Simulation summary

Formula; Space group; Functional; Result
double perovskite Ca2NiWO6; -; r2SCAN+U shifted to the HSE06 gap; "refractive index at 589 nm at 5° to the c axis 2.19; refractive index at 589 nm nearly normal to the bc plane 2.20; refractive index nb at 589 nm 2.21"
AcHAt2; R3m; r2SCAN shifted to the HSE06 gap+SOC; "ordinary-ray index of refraction at a wavelength of 589 nm 2.47; real part of the refractive index for E ∥ c at 589 nm 2.50"
strontium rhodium tantalum oxide (Sr4RhTaO8); Cmmm, orthorhombic; r2SCAN shifted to the HSE06 gap; "index of refraction for a-polarized light (589 nm) 2.09; refractive index nb at 589 nm 2.08; real part of the refractive index for E ∥ c at 589 nm 2.09"
KMo2(P2O7)2; P-1; r2SCAN+U shifted to the HSE06 gap; "refractive index n at 38° from [010] (λ = 589 nm) 1.71; n (λ = 589 nm, E at 24° to a) 1.75; refractive index at 589 nm at 25° to the c axis 1.78"